DFT results

AlN, complex of Li incorporated on the Al sublattice and Si incorporated on the Al sublattice (Li_{Al}–Si_{Al}), charge -1, C1 symmetry, atom: the defect's Si, with 4 N as neighbours by DFT-r2SCAN → on-site force constant along the stiffest axis (all other atoms fixed) 38.5 eV/Å², on-site IFC (intermediate axis, other atoms fixed) 29.0 eV/Å², on-site force constant along the softest direction (all other atoms fixed) 27.7 eV/Å²
4H-SiC, complex of N incorporated on the C sublattice and P incorporated on the Si sublattice (N_{C}–P_{Si}), 4H polytype, charge 0, Cs symmetry, atom: the defect's P, with 3 C and 3 Si as neighbours by DFT-r2SCAN → on-site force constant along the stiffest axis (all other atoms fixed) 33.6 eV/Å², on-site IFC (intermediate axis, other atoms fixed) 33.3 eV/Å², on-site force constant along the softest direction (all other atoms fixed) 10.6 eV/Å²
GaN, complex of In incorporated on the Ga sublattice and Si incorporated on the Ga sublattice (In_{Ga}–Si_{Ga}), charge +1, C1 symmetry, atom: the defect's Si, with 4 N as neighbours by DFT-r2SCAN → on-site force constant along the stiffest axis (all other atoms fixed) 31.9 eV/Å², on-site IFC (intermediate axis, other atoms fixed) 30.5 eV/Å², on-site force constant along the softest direction (all other atoms fixed) 28.5 eV/Å²